r2SCAN+D3(BJ) predicts that a neutral Pt vacancy (site 2 of 3) in Pt5Se8Te2 (P-3m1) (45-atom cell, from the pure elements) has an E_f of 2.2 eV.